Calculated properties

When Cs2KCmF6 (P-1) is calculated with r2SCAN, the separation of the two highest valence bands in the VBM spin channel is 0.00 eV and the separation of the valence-band edges of the two spin channels is 2.72 eV. When Ba2LaNpS6 (P2_1/c) is calculated with r²SCAN+rVV10, the separation of the two highest valence bands in the VBM spin channel is 0.02 eV.